{"compound": "La4SeS4", "space_group": "#12", "method": "GGA-PBEsol", "atomic volume [Å3/atom]": 28.5}
{"compound": "cobalt metagermanate", "space_group": "#155", "method": "HSE", "calculated band-gap energy [eV]": 2.98}